Computed values

intermetallic Co$_4$AgCu (Amm2, #38)
functional: WC
total magnetic moment per atom: 1.13 Bohr magnetons per atom

C$_{10}$H$_8$Cl$_2$CuI$_2$N$_2$ (P$\bar{1}$, #2), +1% uniaxial strain along [100]
functional: r2SCAN meta-GGA
total magnetic moment per atom: 0.04 Bohr magnetons per atom

intermetallic MnCo$_3$Pd$_2$Ni$_2$ (P$\bar{4}$m2, #115)
functional: vdW-DF-cx
total magnetic moment per atom: 1.33 Bohr magnetons per atom

intermetallic Co$_5$Ni$_6$Al (Immm, #71)
functional: r2SCAN meta-GGA
total magnetic moment per atom: 1.07 Bohr magnetons per atom